Task: estimate the DFT-r2SCAN result for BiZrO4 (space group Cmmm).
Answer: N(EF) with SOC 0.24 per eV per atom

Task: estimate the DFT-r2SCAN result for VNi14Pt (space group P4/mmm).
Answer: N(EF) with SOC 1.38 per eV per atom and spin-orbit-corrected cohesive energy E_coh 4.64 eV atom⁻¹

Q: What does DFT-r2SCAN give for RhPd2Pt (space group P4/mmm)?
A: The N(EF) with SOC is 1.42 per eV per atom.

Task: estimate the DFT-r2SCAN result for AgPt2Te3 (space group P-3m1).
Answer: N(EF) with SOC 0.18 per eV per atom

Task: estimate the DFT-r2SCAN result for Ni2Pt6Al (space group P4_2/mnm).
Answer: N(EF) with SOC 0.67 per eV per atom and spin-orbit-corrected cohesive energy E_coh 5.22 eV atom⁻¹

Q: What does DFT-r2SCAN give for LaPd15Bi4 (space group P4/mmm)?
A: The N(EF) with SOC is 0.57 per eV per atom.

Task: estimate the DFT-r2SCAN result for HfRh3 (space group Pm-3m).
Answer: N(EF) with SOC 0.82 per eV per atom and spin-orbit-corrected cohesive energy E_coh 6.23 eV atom⁻¹

Task: estimate the DFT-r2SCAN result for BaSrInSn (space group Amm2).
Answer: N(EF) with SOC 0.43 per eV per atom

Task: estimate the DFT-r2SCAN result for La2AuAl (space group P4/mmm).
Answer: N(EF) with SOC 0.75 per eV per atom

Q: What does DFT-r2SCAN give for UOTe (space group P4/nmm)?
A: The N(EF) with SOC is 0.17 per eV per atom.

Q: What does DFT-r2SCAN give for Sr2PdAg3Sn4 (space group P-4m2)?
A: The N(EF) with SOC is 0.45 per eV per atom.

Q: What does r2SCAN+rVV10 give for Pd5IrSe12 (space group C2/m)?
A: The N(EF) with SOC is 0.22 per eV per atom.

Q: What does DFT-r2SCAN give for Ta5Nb4Sn2 (space group P-1)?
A: The N(EF) with SOC is 0.82 per eV per atom.

Task: estimate the DFT-r2SCAN result for Pt6CuZn10 (space group P-31m).
Answer: N(EF) with SOC 0.29 per eV per atom and spin-orbit-corrected cohesive energy E_coh 3.31 eV atom⁻¹

Task: estimate the DFT-r2SCAN result for Ag3Au4Al2 (space group C2/m).
Answer: N(EF) with SOC 0.23 per eV per atom

Q: What does DFT-r2SCAN give for HfZr4N6 (space group Cmcm)?
A: The N(EF) with SOC is 0.24 per eV per atom and the spin-orbit-corrected cohesive energy E_coh is 7.03 eV atom⁻¹.